At the r2SCAN level, a (211)-oriented surface of tetragonal lanthanum silicide La2Si in I4/mcm shows a surface energy of 0.80 J/m2.
At the HSE06 level, tetragonal Al6P4Se8SiZn3 in I-42m shows a theoretical band gap of 2.56 eV.
According to r2SCAN, rhombohedral calcium cadmium tantalum oxide Ca3CdTa4O14 in R-3m has a volume of 12.9 Å³/atom.
At the r2SCAN level, orthorhombic La31O32S16Se8Sn in Cmm2 shows an energy of formation of -3.07 eV/atom.